Calculations on gaseous IrOBr2 (name: dibromooxoiridium) with binary-encounter-Bethe (BEB) theory on Hartree-Fock orbitals with an ωB97M-V threshold (remark: not checked against measurements; its ionization threshold is unsure; Hartree-Fock's electronic state may differ from DFT's) yield a total electron impact ionisation cross-section at 70 eV of 12.9 Å², a total electron impact ionisation cross-section at 100 eV of 12.6 Å², a total electron impact ionisation cross-section at 200 eV of 10.1 Å², a total electron impact ionisation cross-section at 500 eV of 5.96 Å² and a total electron impact ionisation cross-section at 1000 eV of 3.63 Å².
Calculations on gaseous guan (name: the neutral radical of the N,N'-diisopropyl-2-dimethylamidoguanidinato ligand) with binary-encounter-Bethe (BEB) theory on Hartree-Fock orbitals with an ωB97M-V threshold (remark: not checked against measurements) yield a total electron impact ionisation cross-section at 70 eV of 27.8 Å², a total electron impact ionisation cross-section at 100 eV of 27.5 Å², a total electron impact ionisation cross-section at 200 eV of 22.1 Å², a total electron impact ionisation cross-section at 500 eV of 13.1 Å² and a total electron impact ionisation cross-section at 1000 eV of 7.96 Å².
With binary-encounter-Bethe (BEB) theory on Hartree-Fock orbitals with an ωB97M-V threshold, we obtain for gaseous ZnBr (name: zinc monobromide) (remark: not checked against measurements) a total electron impact ionisation cross-section at 70 eV of 7.32 Å², a total electron impact ionisation cross-section at 100 eV of 6.90 Å², a total electron impact ionisation cross-section at 200 eV of 5.42 Å², a total electron impact ionisation cross-section at 500 eV of 3.32 Å² and a total electron impact ionisation cross-section at 1000 eV of 2.09 Å².
With binary-encounter-Bethe (BEB) theory on Hartree-Fock orbitals with an ωB97M-V threshold, we obtain for gaseous TiCp(NH2)3 (name: triamido(cyclopentadienyl)titanium) (remark: not checked against measurements; Hartree-Fock's electronic state may differ from DFT's) a total electron impact ionisation cross-section at 70 eV of 22.0 Å², a total electron impact ionisation cross-section at 100 eV of 21.5 Å², a total electron impact ionisation cross-section at 200 eV of 17.3 Å², a total electron impact ionisation cross-section at 500 eV of 10.3 Å² and a total electron impact ionisation cross-section at 1000 eV of 6.25 Å².
With binary-encounter-Bethe (BEB) theory on Hartree-Fock orbitals with an ωB97M-V threshold, we obtain for gaseous Se(SiH3) (name: (silyl)selenium) (remark: not checked against measurements) a total electron impact ionisation cross-section at 70 eV of 8.43 Å², a total electron impact ionisation cross-section at 100 eV of 7.76 Å², a total electron impact ionisation cross-section at 200 eV of 5.68 Å², a total electron impact ionisation cross-section at 500 eV of 3.12 Å² and a total electron impact ionisation cross-section at 1000 eV of 1.84 Å².
Calculations on gaseous AlH2(SiMe3) (name: dihydrido(trimethylsilyl)aluminium) with binary-encounter-Bethe (BEB) theory on Hartree-Fock orbitals with an ωB97M-V threshold (remark: not checked against measurements) yield a total electron impact ionisation cross-section at 70 eV of 16.3 Å², a total electron impact ionisation cross-section at 100 eV of 15.3 Å², a total electron impact ionisation cross-section at 200 eV of 11.6 Å², a total electron impact ionisation cross-section at 500 eV of 6.56 Å² and a total electron impact ionisation cross-section at 1000 eV of 3.92 Å².
With binary-encounter-Bethe (BEB) theory on Hartree-Fock orbitals with an ωB97M-V threshold, we obtain for gaseous LaI3 (name: lanthanum triiodide) (remark: not checked against measurements; Hartree-Fock's electronic state may differ from DFT's) a total electron impact ionisation cross-section at 70 eV of 20.2 Å², a total electron impact ionisation cross-section at 100 eV of 18.4 Å², a total electron impact ionisation cross-section at 200 eV of 13.3 Å², a total electron impact ionisation cross-section at 500 eV of 7.32 Å² and a total electron impact ionisation cross-section at 1000 eV of 4.31 Å².
Calculations on gaseous HfF3(NMe2) (name: (dimethylamido)trifluorohafnium) with binary-encounter-Bethe (BEB) theory on Hartree-Fock orbitals with an ωB97M-V threshold (remark: not checked against measurements; Hartree-Fock's electronic state may differ from DFT's) yield a total electron impact ionisation cross-section at 70 eV of 12.7 Å², a total electron impact ionisation cross-section at 100 eV of 13.1 Å², a total electron impact ionisation cross-section at 200 eV of 11.3 Å², a total electron impact ionisation cross-section at 500 eV of 7.15 Å² and a total electron impact ionisation cross-section at 1000 eV of 4.46 Å².